{"compound": "CaMgNb₂P₄", "space_group": "P4/mmm", "method": "DFT (PBE)", "ΔEf [eV/atom]": -0.62}